At the r²SCAN level, Cu substituting for Mg in MgZr2N3 (Pnma) (1 in 8) shows an average DOS within approximately ±0.4 eV of the Fermi level of 0.158 states/eV per atom.
According to HSE12, CaIr2RhAl4 (R-3m) has an average DOS within approximately ±0.4 eV of the Fermi level of 0.116 states/eV per atom.
According to v2-sregTM, a scandium substitutional on titanium in TiCu2 (Fd-3m) (1 out of 8) has an average DOS within approximately ±0.4 eV of the Fermi level of 1.054 states/eV per atom, a spin polarisation of the electronic states near the Fermi level of 29.33 %, a total spin moment ms of the cell of 11.87 Bohr magnetons and a maximum local spin moment of 1.095 Bohr magnetons.
At the HSE level, La5Cu2Bi (I4/mcm) shows an average DOS within approximately ±0.4 eV of the Fermi level of 0.888 states/eV per atom.
At the TASK level, an antimony substitutional on phosphorus (site 3 of 3) in Ca2AgCu3P4 (P-4m2) (x_Sb = 25%) shows an average DOS within approximately ±0.4 eV of the Fermi level of 0.311 states/eV per atom.
According to HSE, a neutral magnesium vacancy in MgMoPd6 (P4/mmm) (32-atom simulation cell) has an average DOS within approximately ±0.4 eV of the Fermi level of 0.367 states/eV per atom.
At the r²SCAN level, Cu substituting for Mo in beta-MoB2 (R-3m) (1 in 8) shows an average DOS within approximately ±0.4 eV of the Fermi level of 0.284 states/eV per atom.
According to HSE, a neutral nitrogen vacancy (site 1 of 2) in Zr4AlN3 (P6_3/mmc) (48-atom simulation cell) has an average DOS within approximately ±0.4 eV of the Fermi level of 0.249 states/eV per atom.